Computed values

cubic Fr2RbScF6 (space group Fm-3m, no. 225) by r2SCAN+SOC -> magnitude of the valence-band spin splitting 0.00 meV, coefficient α of the SOC-induced valence-band spin splitting 0.00 eV Å, SOC-induced conduction-band spin splitting 0.00 meV, CB spin-splitting coefficient α 0.00 eV Å
LaCuAu11 (space group C2/m) by r²SCAN -> ⟨q_Bader⟩(La) 1.83 e, ⟨q_Bader⟩(Cu) 0.37 e, ⟨q_Bader⟩(Au) -0.20 e
La6Mg5Ga (space group Cmmm) by r²SCAN -> Fermi-level density of states 0.97 per eV per atom
orthorhombic CaPtSi (space group Pnma, no. 62) by r²SCAN -> total DOS at the Fermi energy calculated with SOC 0.43 per eV per atom, E_coh with spin-orbit coupling 4.96 eV atom⁻¹